- cubic CsKMg2F6 (Fm-3m): PW91 (remark: doubtful: it includes the strain energy of another functional's geometry) alloy formation enthalpy from the Pm-3m parent compounds KMgF3 and CsMgF3 13.30 meV atom⁻¹